Simulation summary

amorphous InGaZnO4 generated with a cooling rate of 3 K/ps, Zn atom (bonded to 4 O; 3.72 Å from the defect) at interstitial H (charge -1; as a hydroxyl; nearest metals Ga at 2.5 Å, Zn at 2.5 Å, In at 2.6 Å, In at 2.6 Å and Zn at 3.3 Å) | LAK on r2SCAN geometries (remark: such values missed their lab check; a learned potential made the glass; it may ionize in a larger cell; metals trap two of the electrons, and in HSE06 such forms are almost never as stable as charge +1) | ⁶⁷Zn quadrupole coupling constant (C_Q): 16.3 MHz